Compound, System, Method, Remark, Result
third transition state in the aqueous cleavage of the Si-N bond of Si(OH)3-NHSiH3 (a cluster model of silicon nitride) by HF2⁻ with NH4⁺, "3 further explicit waters, etchant at 1 mol/L, its parts already together, associative path; at this point: Si-N breaks", ωB97M-V/SMD//B3LYP-D4, -, Wiberg bond index (WBI) for the Si-N bond to the departing group 0.07; net atomic charge of the silicon centre from intrinsic atomic orbitals 1.97 e; IAO charge on the leaving N -1.01 e
a-In-Zn-O (cation ratio In:Zn = 5:1), "O atom (bonded to 3 In and 1 Zn at 2.13 to 2.19 Å), defect-free, quenched sample 2", r2SCAN with semicore states, such values missed their lab check; a learned potential made the glass, ¹⁷O quadrupolar coupling constant C_Q 3.11 MHz
clean (100)-oriented TiN surface, "reaction Hf(NMe2)4 → C8H23HfN4* + H* (by C-H scission, on the surface's metal atoms; Hf(NMe2)4 = tetrakis(dimethylamido)hafnium), 1.16 nm² cell, gas at 10 Pa", transition-state theory on optB88-vdW//r2SCAN+rVV10, r2SCAN+rVV10 missed its lab check on sticking probabilities; crowded by its periodic images, "Arrhenius activation energy referenced to the adsorbed state at 250 °C 0.88 eV; log10 of the first-order rate constant for reaction of the adsorbed species, in s⁻¹, at 250 °C 3.7; base-10 logarithm of the reverse rate coefficient in s⁻¹ at 250 °C 6.2; log10 γ (γ = reaction probability per collision) at 250 °C 0.0"
wurtzite cadmium(II) selenide, "Gd atom occupying a Cd lattice site (Gd_Cd), with chemical potentials relative to the elements of 0 eV for Gd and 0 eV for Cd", r2SCAN+rVV10 with HSE06 band edges + a hydrogenic model with r2SCAN's band mass, the guest's 4f shell is frozen; not checked against measurements, formation energy E_f of the defect with charge 0 for a Fermi level at the top of the valence band -2.18 eV
dipolar dissociation (DD) channel e⁻ + SnCl(NH2) → Cl⁻ + [Sn(NH2)]⁺ + e⁻ (gas phase), -, ωB97M-V//ωB97X-D3(BJ), not checked against measurements, thermochemical onset at 0 K 7.10 eV
a-In–Ga–Zn–O with cation ratio In:Ga:Zn = 3:1:2, "In atom (bonded to 6 O; 2.60 Å from the defect) at interstitial H (charge +1; as a hydroxyl; nearest metals In at 2.6 Å, In at 2.7 Å, In at 2.8 Å, Ga at 2.8 Å and In at 2.9 Å)", DFT-r2SCAN, "not checked against measurements; a learned potential made the glass; without the cell's charged background, about 0.2 eV higher per unit of positive charge; with the core hole its sign may differ", initial-state chemical shift of the In 1s binding energy from its mean in the defect-free film -0.02 eV; initial-state In 1s core-level shift (CLS) from the same atom's binding energy in the pristine structure 0.25 eV
gas-phase dissociation Ni(MeCp)F⁻ → Ni(MeCp) + F⁻, -, ωB97M-V//ωB97X-D3(BJ), not checked against measurements; the double hybrid and the other functionals disagree, 0 K dissociation energy 3.01 eV
a-Ga-Zn-O (cation ratio Ga:Zn = 1:1), "O atom (bonded to 1 Ga and 2 Zn at 1.80 to 1.93 Å) (the lower in coupling of 2 such), defect-free, quenched sample 1", DFT-r2SCAN, such values missed their lab check; a learned potential made the glass, ¹⁷O quadrupolar coupling constant C_Q 4.68 MHz; EFG asymmetry parameter η 0.51
H3O⁺-assisted cleavage of the Si–N bond of Si(OH)3-NHSiH3 (a Si3N4 model cluster) by H3PO4 in water, "3 further explicit waters, etchant at 1 mol/L, its parts already together, associative path", PBE0-D3(BJ)/SMD//B3LYP-D4, this method missed its lab check, "relative Gibbs energy of the pre-reactive complex (25 °C, separated reactants as zero) -1.6 kJ/mol; relative Gibbs energy of TS1 (Si-O formation, 25 °C, separated reactants taken as zero) 28.2 kJ/mol; ΔG of the adduct intermediate with respect to the separate reactants at 25 °C -7.2 kJ/mol; G_rel(TS2) at 25 °C (Si–N bond rupture, isolated reactants = 0) 10.6 kJ/mol; relative free energy of the product complex (PC) at 25 °C, with the sum of the isolated reactants set to zero -57.8 kJ/mol"
WOCl4 + AlI3 → WOCl3I + AlClI2 (gas-phase ligand exchange), -, ωB97M-V//ωB97X-D3(BJ), not checked against measurements, enthalpy change of the reaction at 298 K 0.1 kJ/mol; reaction free energy ΔG at 100 °C and 1 bar -8.7 kJ/mol; reaction free energy ΔG at 200 °C and 1 bar -11.1 kJ/mol; reaction free energy ΔG at 300 °C and 1 bar -13.6 kJ/mol; reaction free energy ΔG at 400 °C and 1 bar -16.1 kJ/mol
bare Cu(111) as against amorphous SiO2 with 4.1 × 10¹⁴ OH/cm², "initial uptake of tetrakis(dimethylamido)zirconium after the inhibitor (dimethylamino)trimethylsilane (100 Pa; a full layer wherever it stays), precursor at 10 Pa", transition-state theory on rev-vdW-DF2//r2SCAN+rVV10 (no better than guessing on published processes), "this method missed its lab check on sticking probabilities; first steps on ideal surfaces, not a film's selectivity; one patch of a glass that a learned potential made; the slab has a lower form; this approach missed its lab check on selectivity; uptake on Cu(111) may be too high; uptake on SiO2 may be too high", log10 of the uptake selectivity for Cu(111) over SiO2 (ratio of rates) at 150 °C 22.8; log10 of the uptake selectivity for Cu(111) over SiO2 (ratio of rates) at 250 °C 19.4
otherwise H-terminated Si(001)-(2×1), "reaction GeCl4(g) → GeCl3* + Cl* (dissociative adsorption) at the two atoms of one dimer (bare Ge and bare Ge), 2.36 nm² cell", transition-state theory on r2SCAN+rVV10, this method missed its lab check on barriers, "log k (base 10, s⁻¹) referenced to the adsorbed state, T = 800 °C 11.4; log k (base 10, s⁻¹) referenced to the adsorbed state, T = 1000 °C 11.5"
"free-standing HfO2 slab (parent phase: polar orthorhombic Pca21, orientation: (010), cation layers: 6)", "polar axis c, with 2 NH3 taken up on each face per 26 Å² cell", HSE06 on r2SCAN+rVV10 geometries, this method missed its lab check; sensitive to the arrangement of H; the k-mesh can miss a band edge, average bulk-referenced IP of the two surfaces 6.00 eV
the gas-phase reaction Pt(MeCp)2 → Pt(MeCp) + MeCp, -, r2SCAN-D4//PBE0-D3(BJ), not checked against measurements, bond-breaking enthalpy at 298 K 303.4 kJ/mol
first transition state for cleavage of the Ge–Si bond in the SiGe cluster model Ge(OH)3-SiH3 by HF2⁻ in aqueous solution, "3 further explicit waters, etchant at 1 mol/L, associative path; at this point: Ge-F forms", ωB97M-V/SMD//B3LYP-D4, -, Wiberg bond index (WBI) for the Ge-Si bond to the departing group 0.92; net atomic charge of the germanium centre from intrinsic atomic orbitals 1.30 e; IAO charge on the leaving Si 0.45 e; WBI of the forming Ge–F bond 0.14
"Zn-O bond cleavage in Zn(OH)(H2O)2-OZn(OH)(H2O)2 (a cluster model for In, Ga, Zn or Sn oxides such as IGZO or ITO) by H2PO4⁻ in aqueous solution", "3 further explicit waters, etchant at 1 mol/L, a path on which the metal first binds the new group", PBE0-D3(BJ)/SMD//B3LYP-D4, "this method missed its lab check; the metal has fewer neighbors than in many solids, so may react far more easily than its film; the metal may hold too few waters; ωB97M-V's barriers on metals are below measured ones; forms with a further bridge, which can be much lower, were left out", Δ‡G at 25 °C (greatest increase from the reactants or any preceding local minimum) 27.2 kJ/mol; log10(k_Eyring/s⁻¹) per bond at 25 °C with 1 mol/L etchant 8.0